Calculated properties

4H-SiC, vacancy–Al complex (VC–AlSi), hk configuration, C(h) and Si(k) sites, total magnetic moment 1 μ_B for q = 0 and 0 μ_B for q = -1 by HSE (remark: the spin is unsure; such values missed their lab check) -> relaxation energy (charge 0, from the geometry of charge -1) 0.58 eV, Huang Rhys factor (charge 0, from the geometry of charge -1) 14, effective phonon energy (charge 0, along the 0/-1 configuration coordinate) 36 meV, relaxation energy (charge -1, from the geometry of charge 0) 0.47 eV, Huang Rhys factor (charge -1, from the geometry of charge 0) 11, effective phonon energy (charge -1, along the 0/-1 configuration coordinate) 37 meV
baddeleyite-type HfO₂, N–In complex (NO–InHf), charge +3, spin 1/2, on the O site with 3 Hf at a mean 2.08 Å, about C1 symmetry, nucleus: O with 1 N at 1.37 Å and 3 Hf at 2.24 to 2.38 Å, 1.37 Å from the atom with the most spin by r2SCAN on HSE06 geometries -> quadrupole coupling eQVzz/h of ¹⁷O -12.2 MHz, net spin on the atom (in its Voronoi cell) 0.112 electrons
the reaction Si3H8* → SiH3SiH2* + SiH3* on Si-terminated IrSi(011) (axes b < a < c) precovered with 4.4 PF3 per nm², 1.57 nm² cell by harmonic transition-state theory on RPBE//rev-vdW-DF2 (remark: further bonds break past the saddle; the reactant is unbound in this method, so this means little) -> log10 of the forward rate constant in s⁻¹ (200 °C) -22.7, log10 of the forward rate constant in s⁻¹ (300 °C) -17.0, log10 of the forward rate constant in s⁻¹ (400 °C) -12.9
dissociation step HCp(ad) → Cp(ad) + H(ad) on the Si/Ti termination of Ti₅Si₃(0001) by RPBE//rev-vdW-DF2 (remark: not checked against measurements; the program warned about an electronic state) -> reaction energy (each species adsorbed separately) -1.39 eV